Simulation summary

SrLi4N2 (space group I41/amd, no. 141) | HSE | theoretical lowest direct bandgap: 2.08 eV | theoretical band gap including spin-orbit coupling: 1.83 eV
Bi3ScBa3 (space group Cmce, no. 64) | r²SCAN+rVV10 | ρ_calc: 6.09 g/cm^3 | energy relative to competing phases: 8 meV per atom | E_coh per atom: 3.74 eV atom⁻¹
L21 AlMnFe2 | revTPSS | heat of formation: -0.20 eV atom⁻¹
Pd4Sb3Te5 (space group R3, no. 146) | r²SCAN+rVV10 | ρ_calc: 8.28 g/cm^3 | energy relative to competing phases: 14 meV per atom | E_coh per atom: 3.59 eV atom⁻¹ | Fermi-level density of states: 0.43 per eV per atom
CoMn2O4 (space group I41/amd) | r²SCAN+U | heat of formation: -1.84 eV atom⁻¹
Bi2TlO6 (space group P42/mnm, no. 136) | r²SCAN | elastic shear modulus: 51 GPa | Young modulus: 136 GPa
Au5Pm (space group F-43m, no. 216), (100)-oriented surface | r²SCAN | E_vac − EF: 4.72 eV
beta-Y2Si2O7, (111)-oriented surface | r²SCAN | surface energy: 1.34 J/m^2